RPA@r²SCAN run on KNaO in P3m1 (remark: doubtful: it includes the strain energy of another functional's geometry) finished: energy of mixing from Na2O and K2O in the P-3m1 structure = -16.48 meV/atom